An O atom (bonded to 5 Zn at 2.01 to 2.13 Å) in amorphous GaZnO_x (Ga/Zn = 1/5) (defect-free, quenched sample 3) was studied in LAK on r2SCAN geometries (remark: such values missed their lab check; a learned potential made the glass), where its ¹⁷O quadrupole coupling constant (C_Q) equals 2.34 MHz.

Within TASK, a Ga vacancy near the interface of SiO2 on the polar faces of GaN (1.2 Å into the GaN from interface 2, the N face, (000-1), of GaN against SiO2, at a site bonded to 4 N) (remark: one site in one model; the defect moves or rebonds away from this site; includes a wider rearrangement of the stack; not converged with the cell's size; the same calculation in HSE06 missed its lab check) is found to have an effective correlation energy U_eff at charge state 0 of 0.81 eV and an effective correlation energy U_eff at charge state -1 of -0.83 eV.